First-principles data

cubic AlO6Pb2Sb (Fm-3m, #225)
functional: r²SCANh
formation energy: -1.8 eV atom⁻¹

K2W2O7 (I4/mmm)
functional: r2SCAN meta-GGA
formation energy: -2.3 eV atom⁻¹

monoclinic CsGaSnTe4 (C2, #5)
functional: r²SCAN+rVV10
formation energy: -0.6 eV atom⁻¹

triclinic B2O5Zn2 (P-1, #2), spin-unpolarized
functional: r2SCAN meta-GGA
formation energy: -2.2 eV atom⁻¹

gamma-PdCl2 (P21/c)
functional: rev-vdW-DF2
formation energy: -0.6 eV atom⁻¹
expt.: PdCl2 (phase not stated): formation enthalpy -45.4 kcal/mol (298 K)

tetragonal barium nickel tungstate (I4/mmm, #139), spin-unpolarized
functional: r²SCAN+U
formation energy: -2.5 eV atom⁻¹

tetragonal BaMn2P2 (I4/mmm, #139)
functional: r2SCAN meta-GGA
formation energy: -1.1 eV atom⁻¹

Hf5Al3 (P63/mcm)
functional: r2SCAN meta-GGA
formation energy: -0.3 eV atom⁻¹

orthorhombic AuPb2 (Pnma, #62)
functional: r2SCAN meta-GGA
formation energy: 0.0 eV atom⁻¹
expt.: AuPb2 (I4/mcm): formation enthalpy -1.5 kcal/mol (298 K)

monoclinic BiLi5O4 (C2, #5)
functional: r2SCAN meta-GGA
formation energy: -1.8 eV atom⁻¹

CsAsF6 (R-3)
functional: r2SCAN meta-GGA
formation energy: -2.7 eV atom⁻¹

rhombohedral Sr3NiCmO6 (R-3c, #167)
functional: r2SCAN meta-GGA
formation energy: -2.7 eV atom⁻¹

rhombohedral CaNi3 (R-3m, #166)
functional: r2SCAN meta-GGA
formation energy: -0.1 eV atom⁻¹

CaVO2 (R-3m)
functional: r2SCAN meta-GGA
formation energy: -2.7 eV atom⁻¹

monoclinic AlNa3S3 (C2, #5)
functional: r²SCAN+rVV10
formation energy: -1.4 eV atom⁻¹

hexagonal BOs3Re (P63mc, #186)
functional: r2SCAN meta-GGA
formation energy: -0.1 eV atom⁻¹